The band of the antisymmetric C-H stretch of CH3 bonded to Si (4 modes per cell) at the reacting site before the step O-H* + SiMe3(NMe2) → O-SiMe3* + HNMe2 on α-cristobalite SiO2(101) with 2.4 OSiMe3 and 2.4 OH per nm² (1.6 nm² cell) was studied in DFT (PBEsol) (remark: such values missed their lab check in r2SCAN+rVV10; one of several forms of this termination), where its intensity-weighted mean harmonic frequency equals 3040 cm⁻¹.